DFT results

- CTe2 (space group P42/mnm): optB88-vdW volume 37.0 Å³ per atom
- Mg4ZnS5 (space group R3m), +1.5% uniaxial strain along [11-20], other dimensions held: LDA mean electron mass 0.23 electron masses
- HfSnPtTe6 (hafnium tin platinum telluride) (space group Cm): r2SCAN volume 32.1 Å³ per atom
- PrAg3Sb2 (praseodymium silver antimonide) (space group P-3m1): mTASK net moment 0.36 μB per atom
- Ag4Al5 intermetallic (space group P-1): r2SCAN volume 16.4 Å³ per atom
- CH2ClI (space group Pna2_1), pressurized to 2 GPa: r2SCAN+D4 mean electron mass 1.15 electron masses
- Ga7P6Sb (space group Cm): evGW0@r2SCAN calculated band gap 1.68 eV
- Ag2HgPbS2Te2 (space group Aem2): MS0 (remark: doubtful) refractive index at 589 nm 2.801
- Ta2IrAl3 (space group P63/mmc): HSE12s density of states within about 0.4 eV of the Fermi level 0.417 states/eV per atom
- Ti13Fe3 (space group Amm2): PBEsol calculated band gap 0.00 eV
- Fr3HI2 (space group P-3m1): PBEsol static permittivity 7.7
- Hf6PtSn intermetallic (space group P-3), (0001) plane strained biaxially by +1.5%: r2SCAN density of states within about 0.4 eV of the Fermi level 0.787 states/eV per atom, energy relative to the unstrained cell 6.350 meV/atom, mean in-plane stress, positive in tension 3.242 GPa
- trifluoromethyl iodide (space group Cmc2_1), (010) plane strained biaxially by -1.5%: HSE06+D3 calculated smallest direct gap 4.646 eV, energy relative to the unstrained cell 0.980 meV/atom, mean in-plane stress, positive in tension -0.173 GPa
- HfTa2Si2C5 (space group R3m): optPBE-vdW (remark: doubtful: the average over energy may be far from the value at the Fermi level itself, and can even change the other way) density of states within about 0.2 eV of the Fermi level 0.328 states/eV per atom
- HfV3O6 (hafnium vanadium oxide) (space group R-3), at the lattice parameters of HfNb3O6: r2SCAN mean distance to the nearest neighbour 2.010 Å, mean distance from the V site to its 5 nearest neighbours 2.055 Å
- Co3Cu2Pd2Ni intermetallic (space group P-4m2): PBEsol+SOC net moment 0.80 μB per atom
- Cs2SrTe2O8 (space group R-3m): r2SCAN mean electron mass 0.50 electron masses
- DyPr4Fe25 (space group Cmmm): PBE lattice constant a 5.138 Å, lattice constant b 44.44 Å, lattice constant c 3.920 Å
- Ta2Co intermetallic (space group I4/mcm), (110) plane strained biaxially by -1%: EAM (force field) energy relative to the unstrained cell 2.538 meV/atom, mean in-plane stress, positive in tension -2.617 GPa
- Na3MnCl5 (space group I4/mcm): PET-OMat-S (machine-learned potential) (remark: without LO-TO splitting) top optical phonon 315 cm⁻¹
- In2Zr2Se3S3 (space group Pm): r2SCAN+SOC density of states within about 0.2 eV of the Fermi level 0.505 states/eV per atom
- Ta3Ni (space group Pm-3n): HSE06 (remark: doubtful: the average over energy may be far from the value at the Fermi level itself, and can even change the other way) density of states within about 0.2 eV of the Fermi level 0.587 states/eV per atom
- Sr2TaZrO6 (strontium tantalum zirconium oxide) (space group R-3): r2SCAN density of states within about 0.2 eV of the Fermi level 0.213 states/eV per atom
- V2TiSi2C5 (space group P3m1), (0001) plane strained biaxially by +0.5%: r2SCAN (remark: doubtful: the average over energy may be far from the value at the Fermi level itself, and can even change the other way) density of states within about 0.2 eV of the Fermi level 0.410 states/eV per atom